When Sc₂GaAlO₆ in No. 146 is calculated with MACE-MPA-0 (machine-learned potential), the volume per atom is 11 Å³/atom.